DFT results

AlPt4Sc in #31 by r2SCAN meta-GGA → ΔEf -1.03 eV atom⁻¹
Ti2BeO5 in #63 by HSE06 hybrid DFT → Young's modulus calculated with HSE06 143 GPa, modulus of rigidity from HSE06 54 GPa, bulk modulus K at the HSE06 level 146 GPa, maximum directional Young's modulus 330 GPa
Ti2Cu2O5 in #2 by r2SCAN meta-GGA → calculated lowest direct bandgap 0.07 eV
AlInO in #6 by r2SCAN meta-GGA → crystallographic density Dx 5.33 g/cm³, decomposition energy ΔEd (compound minus competing phases) 77 meV per atom, cohesive energy 4.71 eV atom⁻¹, DOS at EF 0.19 per eV per atom
VTi3Ca3SrN8 in #25 by r2SCAN meta-GGA → volume per atom 13.5 Å3/atom
La2SI2 in #166 by rev-vdW-DF2 → volume per atom 33.7 Å3/atom
AlLa in #63 by r2SCAN meta-GGA → crystallographic density Dx 4.60 g/cm³, cohesive energy 4.17 eV atom⁻¹, DOS at EF 0.77 per eV per atom
anti-K2NiF4-type Ca4Sb2O by r2SCAN meta-GGA → r2SCAN high-frequency relative permittivity 7.69